Calculated properties

DFT-HSE06 predicts that B on Al's site next to a vacancy of Al in wurtzite AlN (P63mc) (charge -1, spin 1, about C1 symmetry, nucleus: B with 4 N at 1.59 to 1.66 Å, part of the defect, 1.59 Å from the atom with the most spin) (remark: in a test radical the isotropic part was over 25% off the all-electron value) has a principal ¹¹B hyperfine value (smallest in size) of -9.16 MHz, a principal ¹¹B hyperfine value (middle in size) of -12.7 MHz, a principal ¹¹B hyperfine value (largest in size) of -13.6 MHz and a core-polarization part of the isotropic ¹¹B hyperfine coupling of 1.08 MHz.

DFT-HSE06 predicts that the B_N–B_N complex in hexagonal boron nitride (at the measured lattice, charge -1, spin 1/2, about Cs symmetry, nucleus: B with 4 B at 1.56 to 1.82 Å, part of the defect and with the most spin, mean of 2 alike) (remark: in a test radical the isotropic part was over 25% off the all-electron value) has a principal ¹¹B hyperfine value (smallest in size) of -17.6 MHz, a principal ¹¹B hyperfine value (middle in size) of -19.1 MHz, a principal ¹¹B hyperfine value (largest in size) of 20.2 MHz and a core-polarization part of the isotropic ¹¹B hyperfine coupling of -16.7 MHz.